First-principles data

When MnCoPt6 intermetallic (P4mm) is calculated with PBEsol, the volume per atom is 14.3 Å^3/atom. When HfSSe (P3m1) is calculated with LDA, the volume per atom is 22.0 Å^3/atom. We ran MACE-MPA-0 (machine-learned potential) on the zirconium molybdenum nitride Zr2MoN3 (Immm) and found that its volume per atom is 11.6 Å^3/atom. We ran PBEsol on the titanium niobium vanadium oxide Ti2NbVO8 (Cm) ((001) plane strained biaxially by -1%) and found that its volume per atom is 12.0 Å^3/atom. When CO8Si2Sn (P3m1) (P = 4.5 GPa) is calculated with PET-OMat-S (machine-learned potential), the volume per atom is 17.2 Å^3/atom. We ran PBEsol on half-Heusler GeNiTi and found that its volume per atom is 14.6 Å^3/atom. When the tantalum zirconium carbide TaZrC2 (P4/mmm) is calculated with PBEsol, the volume per atom is 11.7 Å^3/atom. We ran PBEsol+D3 on In4SSe3 (R3m) and found that its volume per atom is 28.0 Å^3/atom.